Calculated properties

We ran optB88-vdW//rev-vdW-DF2 on a layer of adsorbed C5H7O2 on an Ir(111) slab (1.03 nm² cell, acac: acetylacetonate) (remark: not checked against measurements) and found that its mean energy of formation per adspecies at a surface density of 1.0 nm⁻², relative to CH4(g), H2O(g) and H2(g) is 4.10 eV, its mean energy of formation per adspecies at a surface density of 1.9 nm⁻², relative to CH4(g), H2O(g) and H2(g) is 4.03 eV, its mean energy of formation per adspecies at a surface density of 2.9 nm⁻², relative to CH4(g), H2O(g) and H2(g) is 4.28 eV and its mean energy of formation per adspecies at a surface density of 3.9 nm⁻², relative to CH4(g), H2O(g) and H2(g) is 4.42 eV. When a free-standing 0.6 nm diameter [2-1-10] nanowire of WC (space group P-6m2) (8 atoms per repeat, as W4C4) is calculated with RPBE on rescaled r2SCAN geometries, the Fermi-level DOS per atom is 0.591 states/(eV atom). We ran r2SCAN + T-matrix and Boltzmann transport on P on Si's site in 3C-SiC (space group F-43m) (charge +1, no free-carrier scattering, 1e20 defects/cm³) (remark: this method missed its lab check on dopants that give free carriers; the defect's scattering is probably a little low) and found that its mode-averaged phonon-defect scattering rate at ν = 2 THz is 0.0037 ns⁻¹, its mode-averaged phonon-defect scattering rate at ν = 3 THz is 0.017 ns⁻¹, its mode-averaged phonon-defect scattering rate at ν = 4 THz is 0.055 ns⁻¹, its mode-averaged phonon-defect scattering rate at ν = 6 THz is 0.45 ns⁻¹, its mode-averaged phonon-defect scattering rate at ν = 8 THz is 2.7 ns⁻¹ and its mode-averaged phonon-defect scattering rate at ν = 12 THz is 5.6 ns⁻¹. We ran CCSD(T)//ωB97X-D3(BJ) on the gas-phase dissociative electron attachment e⁻ + HNCO → NCO⁻ + H (parent molecule: isocyanic acid) (remark: not checked against measurements) and found that its 0 K thermochemical limit for the reaction is 1.14 eV.